Computed values

[HSE06@PBE] CdZnS2 (R3m), -1% biaxial strain in the (10-10) plane: calculated smallest valence-to-conduction band gap at the same k-point = 2.389 eV
[HSE06+D3(BJ)] ZnSe (P4/nmm), -3% biaxial strain in the (001) plane: calculated smallest valence-to-conduction band gap at the same k-point = 2.629 eV; vs experiment: unstrained ZnSe (F-43m): band gap = 2.58 eV (298 K)
[HSE06@PBE] y-Y2Si2O7: calculated smallest valence-to-conduction band gap at the same k-point = 7.179 eV
[PBEsol] cubic PbTiO3, at 16 GPa: calculated smallest valence-to-conduction band gap at the same k-point = 1.440 eV
[revTPSS] CaSnPbCl6 (P312), -1.2% biaxial strain in the (0001) plane: calculated smallest valence-to-conduction band gap at the same k-point = 3.133 eV
[rev-vdW-DF2] HfSSe (P3m1), -3% uniaxial strain along [0001]: calculated smallest valence-to-conduction band gap at the same k-point = 1.475 eV
[r²SCAN] cubic InP (F-43m): calculated smallest valence-to-conduction band gap at the same k-point = 1.038 eV; vs experiment: band gap = 1.35 eV (300 K)
[HSE06@PBE] SiPCl (P1), +0.8% uniaxial strain along [001]: calculated smallest valence-to-conduction band gap at the same k-point = 1.481 eV